formula  symmetry  system  theory  remark  isotropic ²⁷Al hyperfine coupling a [MHz]  axial ²⁷Al hyperfine coupling b (A∥ = a + 2b) [MHz]
wurtzite AlN  P6₃mc  B_Al-Nᵢ pair, charge 0, spin 1/2, about Cs symmetry, nucleus: Al with 4 N at 1.88 to 1.91 Å, 4.21 Å from the atom with the most spin, mean of 2 alike  PBEsol on HSE06 geometries  the isotropic part lacks core polarization  7.01  0.73